DFT results

Compound  Symmetry  Case  Method  Remark  Result
α-Al2O3  R-3c  Si on Al's site next to Si on Al's site, charge +1, spin 1/2, about C1 symmetry, nucleus: O with 1 Si at 1.73 Å and 3 Al at 1.89 to 2.07 Å, 1.73 Å from the atom with the most spin  r2SCAN on HSE06 geometries  this charge is never the stable one  spin density integrated over the atom's Voronoi cell 0.052 electrons
β-Si3N4  P63/m  Hf-Ge pair (Hf(Si)–Ge(Si)), charge -1, spin 1/2, about C1 symmetry  hybrid DFT (HSE06)  this charge is never the stable one  combined contribution of all germanium atoms to the net spin magnetisation 0.00 electrons; combined contribution of all hafnium atoms to the net spin magnetisation 0.38 electrons; combined contribution of all nitrogen atoms to the net spin magnetisation 0.30 electrons; combined contribution of all silicon atoms to the net spin magnetisation 0.32 electrons
Ga-doped Si3Ge (P-4m2, 1.56% of Ge sites substituted, 1.9×10²⁰ cm⁻³)  -  ordered alloy, periodic array of neutral dopants, at the undoped r2SCAN lattice, no spin-orbit coupling  TASK on r2SCAN geometries  not checked against measurements  v_doped/v_undoped (band velocity at the Fermi surface, supercell folding corrected) 0.99; unfolded spectral weight at the Fermi level 85 %; relative Ga weight in the band's Fermi-surface states 2.6 %; host band weight on the substitution site before doping (at the Fermi surface) 0.6 %
C-for-Si substitution in the near-interface region of the SiO2/4H-SiC(11-20) stack  -  0.9 Å into the 4H-SiC from interface 1, at a site bonded to 3 C + 1 O  hybrid DFT (HSE06)  one site in one model; this method missed its lab check; includes rebonding  optical charge-transition level from charge -1 to 0, relative to the 4H-SiC VBM 1.78 eV; E_relax after vertical transition (-1 → 0) 1.32 eV; configuration coordinate displacement ΔQ for the 0/-1 transition 7.2 amu^½ Å